Simulation summary

- Na4Mg2CS2 (P4/mmm): DFT (PBE) lowest q = 0 optical phonon frequency ν_opt (minus sign if imaginary) 81.35 1/cm
- ordered Ta₀.₅Nb₀.₅PO₅ (Pm, no. 6): PET-OMat-S+D3(BJ) (machine-learned potential) lowest q = 0 optical phonon frequency ν_opt (minus sign if imaginary) 58.81 1/cm
- Bi₂O₂Se (I4/mmm, no. 139), (110)-plane biaxial strain: +3.6%, cell clamped out of plane: PET-OMAD-S (machine-learned potential) lowest q = 0 optical phonon frequency ν_opt (minus sign if imaginary) -50.53 1/cm
- ordered Ga₀.₆Al₀.₄P₀.₆Sb₀.₄ (R3m, no. 160): PET-OMat-S (machine-learned potential) lowest q = 0 optical phonon frequency ν_opt (minus sign if imaginary) 37.28 1/cm